## rhombohedral Fe3AlO6 (R3)
PET-OMat-S (machine-learned potential) results
volume per atom: 10.1 Å³ per atom

## orthorhombic MgZr2O5 (Cmcm), (001)-plane biaxial strain: -0.75%
PBEsol results
strain-induced change in total energy: 1.783 meV atom⁻¹
⟨σ∥⟩ (tension positive): -2.606 GPa

## monoclinic WMo3STe7 (Pm)
LAK results
density of states N(E) averaged over approximately EF ± 0.4 eV: 0.248 states/eV per atom

## orthorhombic BaVO2S (Pmm2), alternating spin-up and spin-down (010) planes
r2SCAN+rVV10 results
net magnetization: 0.00 μB per atom

## rhombohedral TiMn2B6 (R-3m)
PBE results
a: 5.186 Å
c lattice constant: 9.245 Å
mass per unit volume: 5.151 g/cm3
mean distance to the closest neighbouring atom: 1.917 Å

## GaAl2PAs2 (P3m1), +1% uniaxial strain along [0001]
GW (G0W0@LDA) results
calculated smallest valence-to-conduction band gap at the same k-point: 1.891 eV

## MgZn2S2Se (P3m1)
HSE06@PBE results
calculated VBM–CBM gap: 2.63 eV

## trigonal CaMg2Bi2 (P-3m1), ε_[0001] = -1.5%, uniaxial
r²SCAN results
lowest zone-centre optic mode frequency (negative when imaginary): 59.50 1/cm